PET-OMAD-S (machine-learned potential) gives Cu2HgCl3I (space group P1) a K_0 of 21 GPa.

LDA predicts that Pb2CaAsBr2Cl (space group P4/mmm) has a K_0 of 43 GPa.